Calculated properties

H-decorated N dangling bond with two Si neighbours near the interface of Si3N4 on the polar surfaces of GaN, 3.4 Å from the N-face GaN (000-1) interface (interface 2) into the amorphous Si3N4
functional: r²SCAN
remark: one site in one model; a lower structure may be missing; not checked against measurements
Eb,H (positive if bound) w.r.t. interstitial H 1.8 Å into amorphous Si3N4 at EF = GaN mid-gap: 0.22 eV
binding energy of H referenced to interstitial H (1.8 Å into the amorphous Si3N4), Fermi energy at the CBM of GaN, positive = bound: 0.32 eV